Formula & Symmetry & Method & Remark & CaF$_2$–MgF$_2$ mixing energy (Fm$\bar{3}$m endmembers as reference) [meV/atom] \\
\hline
CaMg3F8 & Pm-3m & DFT (PBE) & doubtful: the cell and its end members may not have kept one structure & 34.89 \\